Task: estimate the r²SCAN result for LaCe2RhPd2Pb3 (space group Amm2).
Answer: intraband plasma frequency 1.90 eV, rms Fermi velocity ⟨v_F²⟩^(1/2) 2.63 ×10⁵ m/s, product of electrical resistivity ρ and carrier mean free path λ 39.4 ×10⁻¹⁶ Ω m², ωp,min 1.57 eV, ωp,max 2.41 eV and ρ × λ (best axis) 25.5 ×10⁻¹⁶ Ω m²

Q: What does r²SCAN give for tetragonal ordered Sr0.5Ca2.5Mg2 (space group #123) (remark: metallic, and in good metals electrons carry most of the heat)?
A: The B/G is 1.66, the vl is 4.71 km/s, the sound velocity vT (shear mode) is 2.73 km/s, the mean sound velocity vm is 3.03 km/s, the Debye temperature θD is 276 K and the minimum lattice thermal conductivity κ_min is 0.53 W m-1 K-1.